Simulation summary

* decomposition of adsorbed Ru(PF₃)₅ to adsorbed Ru(PF₃)₄ and adsorbed PF₃ on Ru(0001) with 2.5 preadsorbed I atoms per nm², 1.59 nm² cell: rev-vdW-DF2 (remark: this method missed its lab check on clean surfaces' barriers; an adsorbed state may be short-lived; the layer rearranges into a lower form than its reference; the layer has a lower arrangement that the search missed; the search may have missed a lower arrangement of the layer; the saddle is mainly another motion than the bond's breaking; further bonds break past the saddle) activation energy of the reverse reaction from the separately adsorbed products 3.49 eV
* bond-breaking step MoOCl₄* → MoOCl₃* + Cl* on oxygen-precovered molybdenum (110), 10.7 O nm⁻², 1.12 nm² cell: optB88-vdW//rev-vdW-DF2 (remark: the same calculation in rev-vdW-DF2 missed its lab check on clean surfaces' barriers; the layer rearranges into a higher form than its reference, and a lower one may exist; an adsorbed state may be short-lived; it may split as it lands; a ligand has nearly left the adsorbed molecule; the layer has a lower arrangement that the search missed; the barrier may be far too high, as the path may not begin at the reactant's lowest pose; a lower path, on which other bonds change too, may exist) activation energy of the reverse reaction from the separately adsorbed products 1.93 eV
* the reaction SiH2Cl2* → SiHCl2* + H* on Ru/Si-terminated CsCl-type RuSi(110) precovered with 14.4 Si per nm², 0.97 nm² cell: rev-vdW-DF2 (remark: this method missed its lab check on clean surfaces' barriers; the surface itself rearranges) activation energy of the reverse reaction from the separately adsorbed products 1.18 eV
* N₂O(ads) → NO(ads) + N(ads) on MeCp-covered Ir(111) (1.9 MeCp/nm²), 1.61 nm² cell: RPBE//rev-vdW-DF2 (remark: the barrier may be too high, as the path starts above the reactants' lowest state) activation energy of the reverse reaction from the separately adsorbed products 1.35 eV, apparent activation barrier, referenced to the gas-phase reactant 0.57 eV